With r²SCAN with semicore states, we obtain for a Zn atom (bonded to 4 O at 1.87 to 2.13 Å) in amorphous InGaZnO4 of low density (5.53 g/cm³) (defect-free, quenched sample 3) (remark: such values missed their lab check; a learned potential made the glass) a ⁶⁷Zn quadrupolar coupling constant C_Q of 24.4 MHz.
With LAK on r²SCAN geometries, we obtain for a Zn atom (bonded to 4 O; 3.01 Å from the defect) at an O vacancy holding one H (charge -1; as H on metal; the missing O was bonded to 3 In and 1 Zn; nearest metals Zn at 1.7 Å, In at 2.1 Å, In at 2.4 Å, In at 2.5 Å and In at 3.5 Å) in In-Ga-Zn oxide (amorphous, 3:1:2 metal atomic ratio) (remark: such values missed their lab check; a learned potential made the glass; it may ionize in a larger cell; metals trap two of the electrons, and in HSE06 such forms are almost never as stable as charge +1) a ⁶⁷Zn quadrupolar coupling constant C_Q of -17.7 MHz.
Calculations on a Zn atom (bonded to 4 O; 3.43 Å from the defect) at an O vacancy holding two H (charge +2; as one H on metal and a hydroxyl; the missing O was bonded to 2 In and 1 Ga; nearest metals Ga at 1.7 Å, In at 2.1 Å, Zn at 3.2 Å, In at 3.3 Å and Zn at 3.4 Å) in In-Ga-Zn oxide (amorphous, 5:1:6 metal atomic ratio) with LAK on r²SCAN geometries (remark: such values missed their lab check; a learned potential made the glass) yield a ⁶⁷Zn quadrupolar coupling constant C_Q of -18.5 MHz.
With DFT (r2SCAN), we obtain for a Zn atom (bonded to 4 O; 3.36 Å from the defect) at an O vacancy (charge 0; the missing O was bonded to 1 In and 3 Zn; nearest metals Zn at 1.5 Å, Zn at 1.7 Å, Zn at 1.7 Å, Zn at 2.7 Å and In at 3.0 Å) in amorphous In-Zn oxide (In:Zn = 1:1) (remark: such values missed their lab check; a learned potential made the glass; it may ionize in a larger cell; includes a lasting rearrangement of the glass; the sign means little, as η is near 1) a ⁶⁷Zn quadrupolar coupling constant C_Q of -17.5 MHz and an asymmetry parameter η of the electric field gradient tensor of 0.97.
Calculations on a Zn atom (bonded to 4 O at 1.92 to 2.03 Å) in In-Ga-Zn oxide (amorphous, 1:3:2 metal atomic ratio) (defect-free, quenched sample 7) with HSE06 on r²SCAN geometries (remark: such values missed their lab check; a learned potential made the glass) yield a ⁶⁷Zn quadrupolar coupling constant C_Q of 25.0 MHz.
With LAK on r²SCAN geometries, we obtain for a Zn atom (bonded to 5 O; 3.84 Å from the defect) at an O vacancy (charge +2; the missing O was bonded to 1 Ga and 3 Zn; nearest metals Zn at 1.8 Å, Zn at 2.3 Å, Zn at 2.3 Å, Ga at 2.3 Å and Ga at 3.2 Å) in In-Ga-Zn oxide (amorphous, 1:1:4 metal atomic ratio) (remark: such values missed their lab check; a learned potential made the glass; includes a lasting rearrangement of the glass) a ⁶⁷Zn quadrupolar coupling constant C_Q of 24.3 MHz.
Calculations on a Zn atom (bonded to 4 O; to 3 O without the defect; 3.04 Å from the defect) at an O vacancy (charge 0; the missing O was bonded to 2 In, 1 Ga and 1 Zn; nearest metals In at 1.9 Å, In at 2.2 Å, Ga at 2.4 Å, Zn at 3.0 Å and Zn at 3.4 Å) in amorphous In-Ga-Zn oxide (In:Ga:Zn = 2:1:3) with HSE06 on r²SCAN geometries (remark: such values missed their lab check; a learned potential made the glass; includes a lasting rearrangement of the glass) yield a ⁶⁷Zn quadrupolar coupling constant C_Q of -29.7 MHz.
Calculations on a Zn atom (bonded to 3 O; to 4 O without the defect; 1.56 Å from the defect) at an O vacancy (charge 0; the missing O was bonded to 2 Ga and 2 Zn; nearest metals Zn at 1.6 Å, Ga at 1.6 Å, Zn at 2.2 Å, Ga at 2.3 Å and Ga at 3.2 Å) in a-GaZnO (Ga:Zn = 5:1) with DFT (r2SCAN) (remark: such values missed their lab check; a learned potential made the glass) yield a ⁶⁷Zn quadrupolar coupling constant C_Q of -10.2 MHz and an asymmetry parameter η of the electric field gradient tensor of 0.66.
Calculations on a Zn atom (bonded to 4 O; 3.98 Å from the defect) at an O vacancy holding two H (charge +2; as one H on metal and a hydroxyl; the missing O was bonded to 1 In and 3 Zn; nearest metals Zn at 1.9 Å, Zn at 1.9 Å, In at 2.4 Å, Zn at 2.5 Å and Zn at 3.0 Å) in a-InZnO (In:Zn = 1:3) with HSE06 on r²SCAN geometries (remark: such values missed their lab check; a learned potential made the glass) yield a ⁶⁷Zn quadrupolar coupling constant C_Q of -19.2 MHz.
Calculations on a Zn atom (bonded to 4 O; to 5 O without the defect; 3.86 Å from the defect) at interstitial H (charge +1; as a hydroxyl; nearest metals Zn at 2.3 Å, Zn at 2.4 Å, Zn at 2.4 Å, In at 2.5 Å and Ga at 3.0 Å) in amorphous In-Ga-Zn oxide (In:Ga:Zn = 4:2:3) with LAK on r²SCAN geometries (remark: such values missed their lab check; a learned potential made the glass; the sign means little, as η is near 1) yield a ⁶⁷Zn quadrupolar coupling constant C_Q of -15.3 MHz.
With LAK on r²SCAN geometries, we obtain for a Zn atom (bonded to 4 O; 3.94 Å from the defect) at an O vacancy holding one H (charge -1; as H on metal; the missing O was bonded to 2 Ga and 1 Zn; nearest metals Ga at 1.7 Å, Zn at 1.8 Å, Ga at 2.5 Å, Zn at 3.1 Å and Zn at 3.3 Å) in a-GaZnO (Ga:Zn = 1:5) (remark: such values missed their lab check; a learned potential made the glass; metals trap two of the electrons, and in HSE06 such forms are almost never as stable as charge +1) a ⁶⁷Zn quadrupolar coupling constant C_Q of 20.6 MHz.
Calculations on a Zn atom (neighbours O at 1.95, 2.00, 2.04 and 2.10 Å; nearest metal Zn at 2.79 Å; 2.59 Å from the defect) at interstitial H (charge +1; as a hydroxyl; nearest metals Zn at 2.4 Å, Zn at 2.6 Å, Zn at 2.6 Å, Zn at 2.6 Å and Zn at 2.7 Å) in a-InZnO (In:Zn = 1:2) with HSE06 on r²SCAN geometries (remark: such values missed their lab check; a learned potential made the glass; the structure isn't a minimum in HSE06; the sign means little, as η is near 1) yield a ⁶⁷Zn quadrupolar coupling constant C_Q of 18.8 MHz and an asymmetry parameter η of the electric field gradient tensor of 0.95.
Calculations on a Zn atom (bonded to 4 O and 1 H; to 4 O without the defect; 1.71 Å from the defect) at interstitial H (charge -1; as H on metal; nearest metals Zn at 1.6 Å, Zn at 1.7 Å, Ga at 2.3 Å, Zn at 2.8 Å and In at 3.1 Å) in amorphous In-Ga-Zn oxide (In:Ga:Zn = 1:3:6) with DFT (r2SCAN) (remark: such values missed their lab check; a learned potential made the glass; usually not the lowest form at this charge) yield a ⁶⁷Zn quadrupolar coupling constant C_Q of -19.4 MHz and an asymmetry parameter η of the electric field gradient tensor of 0.64.
With DFT (r2SCAN), we obtain for a Zn atom (bonded to 5 O; 3.97 Å from the defect) at interstitial H (charge -1; as a hydroxyl; nearest metals In at 2.5 Å, Zn at 2.7 Å, In at 2.7 Å, In at 2.8 Å and Zn at 3.1 Å) in In-Ga-Zn oxide (amorphous, 3:1:1 metal atomic ratio) (remark: such values missed their lab check; a learned potential made the glass; it may ionize in a larger cell; metals trap two of the electrons, and in HSE06 such forms are almost never as stable as charge +1) a ⁶⁷Zn quadrupolar coupling constant C_Q of -18.2 MHz and an asymmetry parameter η of the electric field gradient tensor of 0.75.
Calculations on a Zn atom (neighbours O at 1.92, 1.95, 2.15 and 2.24 Å; H at 1.91 Å; nearest metal In at 2.76 Å; 1.9 Å from the defect) at an O vacancy holding one H (charge +1; as H on metal; the missing O was bonded to 3 In and 1 Zn; nearest metals Zn at 1.9 Å, In at 2.1 Å, In at 2.2 Å, In at 2.4 Å and In at 3.6 Å) in In-Ga-Zn oxide (amorphous, 4:1:1 metal atomic ratio) with DFT (r2SCAN) (remark: such values missed their lab check; a learned potential made the glass) yield a ⁶⁷Zn quadrupolar coupling constant C_Q of 32.7 MHz and an asymmetry parameter η of the electric field gradient tensor of 0.62.
Calculations on a Zn atom (bonded to 5 O; 2.99 Å from the defect) at an O vacancy (charge +2; the missing O was bonded to 2 Ga and 2 Zn; nearest metals Ga at 2.5 Å, Zn at 2.6 Å, Zn at 3.0 Å, Ga at 3.1 Å and Zn at 3.1 Å) in amorphous Ga-Zn oxide (Ga:Zn = 1:1) with DFT (r2SCAN) (remark: such values missed their lab check; a learned potential made the glass) yield a ⁶⁷Zn quadrupolar coupling constant C_Q of -14.6 MHz and an asymmetry parameter η of the electric field gradient tensor of 0.87.
Calculations on a Zn atom (bonded to 4 O; 3.58 Å from the defect) at an O vacancy holding one H (charge -1; as H on metal; the missing O was bonded to 2 Ga and 1 Zn; nearest metals Zn at 1.6 Å, Ga at 1.8 Å, Zn at 3.0 Å, Ga at 3.2 Å and Zn at 3.3 Å) in a-GaZnO (Ga:Zn = 1:2) with LAK on r²SCAN geometries (remark: such values missed their lab check; a learned potential made the glass; metals trap two of the electrons, and in HSE06 such forms are almost never as stable as charge +1) yield a ⁶⁷Zn quadrupolar coupling constant C_Q of 19.1 MHz.
With DFT (r2SCAN), we obtain for a Zn atom (bonded to 4 O at 1.90 to 2.14 Å) in amorphous In-Zn oxide (In:Zn = 2:1) (defect-free, quenched sample 1) (remark: such values missed their lab check; a learned potential made the glass) a ⁶⁷Zn quadrupolar coupling constant C_Q of -25.0 MHz and an asymmetry parameter η of the electric field gradient tensor of 0.57.
With HSE06 on r²SCAN geometries, we obtain for a Zn atom (bonded to 4 O at 1.90 to 2.07 Å) in amorphous In-Ga-Zn oxide (In:Ga:Zn = 1:1:2) (defect-free, quenched sample 2) (remark: such values missed their lab check; a learned potential made the glass) a ⁶⁷Zn quadrupolar coupling constant C_Q of -20.9 MHz.
Calculations on a Zn atom (bonded to 5 O; 3.61 Å from the defect) at an O vacancy (charge 0; the missing O was bonded to 1 In, 1 Ga and 2 Zn; nearest metals Zn at 1.5 Å, Ga at 1.7 Å, In at 1.9 Å, Zn at 2.6 Å and Zn at 3.6 Å) in amorphous In-Ga-Zn oxide (In:Ga:Zn = 2:1:2) with DFT (r2SCAN) (remark: such values missed their lab check; a learned potential made the glass) yield a ⁶⁷Zn quadrupolar coupling constant C_Q of 15.1 MHz and an asymmetry parameter η of the electric field gradient tensor of 0.42.
Calculations on a Zn atom (bonded to 4 O at 1.93 to 2.07 Å) in In-Ga-Zn oxide (amorphous, 2:1:1 metal atomic ratio) (defect-free, quenched sample 6) with HSE06 on r²SCAN geometries (remark: such values missed their lab check; a learned potential made the glass) yield a ⁶⁷Zn quadrupolar coupling constant C_Q of -16.4 MHz.
With HSE06 on r²SCAN geometries, we obtain for a Zn atom (bonded to 4 O; 3.98 Å from the defect) at an O vacancy holding two H (charge +2; as one H on metal and a hydroxyl; the missing O was bonded to 3 In and 1 Zn; nearest metals In at 2.0 Å, In at 2.5 Å, In at 2.6 Å, Zn at 2.6 Å and In at 3.6 Å) in In-Ga-Zn oxide (amorphous, 5:1:3 metal atomic ratio) (remark: such values missed their lab check; a learned potential made the glass) a ⁶⁷Zn quadrupolar coupling constant C_Q of 18.7 MHz.